Task: estimate the TASK on r2SCAN geometries result for ZnO (P63mc) with Mo on 2.78% of the Zn sites (1.2×10²¹ cm⁻³) (periodic array of neutral dopants, at the undoped r2SCAN lattice, site symmetry 3m, no spin-orbit coupling) (remark: not checked against measurements; dopant states pin the Fermi level, so the carrier count is an estimate).
Answer: electron Fermi energy (EF − Ec) from the unperturbed host band structure at the same carrier concentration 1.495 eV and N(EF) of the undoped host with rigid bands filled to the same electron concentration 2.7e+21 per eV per cm³

Task: estimate the LAK on r2SCAN geometries result for InGaZnO4 (R3m) with Zr on 11.1% of the In sites (1.4×10²¹ cm⁻³) (crystal with Ga and Zn in separate layers, periodic array of neutral dopants, at the undoped r2SCAN lattice, no spin-orbit coupling) (remark: not checked against measurements).
Answer: height of the Fermi level above the conduction band bottom in the undoped crystal with the same free-electron density and a uniform neutralising background 1.312 eV